DFT results

We ran the Bethe-Salpeter equation for an X-ray absorption spectrum (on r2SCAN's bands) on BeSiP2 (space group I-42d) and found that its P K-edge XANES first-peak cross section (BSE) is 0.25 Mb. We ran the Bethe-Salpeter equation for an X-ray absorption spectrum (on r2SCAN's bands) on ZnGeAsP (space group I212121) and found that its P K-edge XANES first-peak cross section (BSE) is 0.29 Mb. When NaSr2AlP3 (space group C2/m) is calculated with the Bethe-Salpeter equation for an X-ray absorption spectrum (on r2SCAN's bands) (remark: at one of P's 5 sites), the P K-edge XANES first-peak cross section (BSE) is 0.25 Mb.